Calculated properties

DFT-LDA predicts that monoclinic Fe₂MnNi₃ (P2/m, #10) has an electronic density of states near the Fermi level (within about 0.2 eV) of 1.070 states/eV per atom, a near-EF spin polarization of 24.21 % and a largest local spin magnetic moment μ_spin of 2.367 μB.